{"compound": "Au2Cu2Al3InTe8", "space_group": "C2, no. 5", "method": "vdW-DF3-opt2", "remark": "doubtful: it includes the strain energy of another functional's geometry", "mixing energy relative to AuCuIn2Te4 and AuCuAl2Te4 in the I-4 structure [meV per atom]": 5.979}
{"compound": "Au2Cu2AlIn3Te8", "space_group": "C2", "method": "vdW-DF3-opt2", "remark": "doubtful: it includes the strain energy of another functional's geometry", "mixing energy relative to AuCuIn2Te4 and AuCuAl2Te4 in the I-4 structure [meV per atom]": 5.868}